HSE06 run on zirconium tin selenide (ZrSnSe4) (space group Imm2) finished: average volume per atom = 28 Å^3/atom
r²SCAN+U run on gallium chromium oxide (GaCrO3) (space group R-3) finished: largest site-resolved magnetic moment = 2.43 Bohr magnetons, magnetisation μ_0M = 0.00 T, energy gain of the FM state over the most stable alternative spin configuration = -37 meV per magnetic atom
r²SCAN run on nickel hafnium nitride (NiHf2N2) (space group I4/mmm), (110) facet, NSP calculation finished: surface energy σ = 1.8 J m-2
r²SCAN run on TlBrCl (space group Fmm2), (110) surface finished: surface energy σ = 0.1 J m-2